First-principles data

| Compound | Space group | Case | Theory | Remark | Theoretical band gap [eV] |
|---|---|---|---|---|---|
| KLa2NbO6 | C2/m | +1.5% biaxial strain in the (010) plane | evGW0@r2SCAN | - | 5.86 |
| MgZn3Se4 | Pm | - | GW (G₀W₀@HSE06) | - | 3.23 |
| V3Ru | Pm-3n | - | HSE06 hybrid DFT | - | 0.00 |
| SrCuSi | P4/nmm | on the lattice of SrIrSi | HSE12s | - | 0.00 |
| Ti3Se2S4 | C2/m | - | HISS | doubtful | 0.74 |
| LaPdSb | F-43m | fixed ErPdSb cell | GGA-PBEsol | - | 0.42 |
| CsRbAl2S4 | C2 | -2% uniaxial strain parallel to [010] | MS0 | - | 4.24 |
| CsLiSe | P4_2/mmc | - | r2SCAN meta-GGA | - | 1.33 |
| Li2LaBiSe4 | P2/m | - | HSE06 hybrid DFT | - | 1.97 |
| calcium hafnate (CaHfO3) | Cmcm | - | DFT-LDA | - | 3.00 |
| Ag3AsSe4 | P-43m | - | HSE06 hybrid DFT | doubtful | 0.41 |
| Rb2CaMgAs2 | P-4m2 | on the lattice of K2CaMgAs2 | TPSSh | - | 2.07 |
| Al3NAs2 | I-4m2 | ε = +1.5% along [110], all other strain components zero | M06-SX | - | 1.20 |
| Nb2Ti2CN3 | Pm | on the lattice of Nb2W2CN3 | HSE06 hybrid DFT | - | 0.00 |
| PbZn4S2Se3 | R3m | - | HISS | - | 1.39 |
| WNi3 | I4/mmm | external pressure of 5 GPa | HSE06 hybrid DFT | - | 0.00 |
| Ba2Al6BiSb | Amm2 | - | r2SCAN meta-GGA | - | 0.00 |
| MgCu2S2 | P-3m1 | - | PBEsol+D3 | - | 1.00 |
| RbMgSbI6 | P312 | - | AM05 | - | 2.57 |
| Zn6Te5Se | Cm | - | WC | - | 0.79 |
| CsCuCl2 | R-3m | - | DFT-LDA | - | 2.95 |
| alpha-TiPt | - | +4.5% uniaxial strain parallel to [001] | BLYP | - | 0.00 |
| PbCdTe2 | P3m1 | - | HSE06 hybrid DFT | - | 0.87 |
| BeZn2Te3 | P3m1 | external pressure of 1.5 GPa | r2SCAN meta-GGA | - | 2.32 |
| Pt4GaSi | P4/mmm | - | HSE12s+SOC | - | 0.00 |
| Zr2TeSe3Cl4 | Cm | - | r2SCAN meta-GGA | - | 1.03 |
| Ge3S4Te2 | P-3m1 | - | LDA (VWN) | - | 0.00 |
| BaP | P-6m2 | on the lattice of CaP | HSE06 hybrid DFT | - | 0.00 |
| SiSeH2 | Cm | on the lattice of SiSH2 | DSH | - | 2.48 |
| Ca4Au4Sb3As | Imm2 | - | HSEsol+SOC | - | 0.00 |
| TiV2C2 | Immm | - | r2SCAN+D3(BJ) | - | 0.00 |
| In2BP3 | I-4m2 | (001) in-plane biaxial strain of -1% | M11 | - | 5.40 |